| Formula | Symmetry | Case | measured | Theory | Remark | Result |
|---|---|---|---|---|---|---|
| Sr2ZrGeO6 | I4/m | (103) surface | - | r²SCAN | - | surface energy 1.39 J m-2 |
| Ba7O24Zr8 | Pm-3m, cubic | neutral v_O | - | r²SCAN | - | change in total cell magnetization due to one vacancy -2.99 Bohr magnetons |
| pyrochlore Lu2O7Sn2 | - | - | - | r²SCAN | - | high-frequency dielectric constant ε_∞ (r2SCAN) 4.04 |
| GaIn2Te3 | C2/m, monoclinic | H_i | - | the study of a defect (r²SCAN+rVV10, against HSE06's band edges) | - | defect formation energy for a midgap Fermi level, minimized over the allowed atomic chemical potentials 1.43 eV |
| NiPt3W2 | Pmmn, orthorhombic | neutral v_Ni, Ni-rich | - | r²SCAN | - | E_form 2.28 eV |
| SbZr3 | P42/n, tetragonal | - | - | r²SCAN | - | calculated density 7.09 g/cm3; energy relative to competing phases 13 meV per atom; cohesive energy of the solid 5.47 eV atom⁻¹; N(E_F) 0.65 per eV per atom |
| La2O7Si2 | P21/c, monoclinic | - | - | HSE | - | static k value 13.9 |
| Co2HfSi2 | Pbcm, orthorhombic | - | - | r²SCAN | - | calculated density 9.16 g/cm3; energy relative to competing phases 85 meV per atom; cohesive energy of the solid 5.63 eV atom⁻¹; N(E_F) 0.53 per eV per atom |
| AlNiSi | F-43m, cubic | H_i | - | r²SCAN | sensitive to the k-mesh | binding energy (BE) of one additional H atom -0.73 eV |
| CoMnN2 | I-42d | - | - | r²SCAN | - | magnetization M 0.00 Bohr magnetons per atom |
| BaN2Zr | P4/nmm, tetragonal | - | - | r²SCANh | - | magnetization M 0.00 Bohr magnetons per atom |
| Ga2MgN2 | P63/mmc, hexagonal | - | - | r²SCAN | - | calculated density 5.49 g/cm3; energy relative to competing phases -5 meV per atom; cohesive energy of the solid 4.05 eV atom⁻¹ |
| ErO6Pr3 | R-3, rhombohedral | H_i | - | the study of a defect in DD-RSH-CAM (with r²SCAN's lattice and size correction) | 4f levels left out | donor level below the CBM (DD-RSH-CAM) 2.23 eV; DD-RSH-CAM acceptor ionisation energy of the defect, measured from the valence band edge 4.50 eV; depth of the deepest CTL from the closest band edge (DD-RSH-CAM functional) 2.23 eV; DD-RSH-CAM formation energy of H_i⁺ at the VBM referenced to H2 gas -3.24 eV |
| B2O6S | Ibam, orthorhombic | (001) surface | - | r²SCAN+rVV10 | - | surface energy 0.28 J m-2 |
| O4Sc2V | P-1, triclinic | - | - | r²SCAN | - | calculated energy gap 0.77 eV |
| GdLiMg5O12Sr5 | P21, monoclinic | - | - | r²SCAN | - | average volume per atom 13.0 A^3/atom |
| N5Y4Zr | I4/m, tetragonal | - | - | r²SCAN | - | magnetization M 0.00 Bohr magnetons per atom |
| Fe5O7 | Cm | (010) surface | - | r²SCAN+U | with the H2O split | adsorption energy E_ads of H2O on a surface metal or metalloid cation -1.82 eV |
| Ge2HfNi2Zr | P-4m2, tetragonal | - | - | r²SCAN | - | magnetization M 0.00 Bohr magnetons per atom |
| La23Se32 | P1 | - | - | r²SCAN | - | heat of formation -2.32 eV atom⁻¹ |
| Y2S3 | Pnma | - | Y2S3 (monoclinic, P21/m): band gap 2.58 eV | HSE | - | calculated E_g (direct) 1.60 eV; calculated E_g (with SOC) 1.55 eV |
| C2PbSi | P3m1, trigonal | - | - | r²SCAN0 | - | r²SCAN0 energy gap E_g 2.27 eV |
| MgIr3B4 | Cmcm | - | - | r²SCAN | - | incompressibility 263 GPa |
| NaLiBa3Ca5B6N12 | Cm | (112) surface | - | r²SCAN | - | surface energy 1.09 J m-2 |